Ni₅PSn in P4/mmm; r2SCAN meta-GGA; n(P 3p) per atom summed over filled states: 3.9; occupied P 3p band centre relative to EF: -5.89 eV
AlCa₂Zn in Fm-3m; r2SCAN meta-GGA; bulk elastic modulus: 38 GPa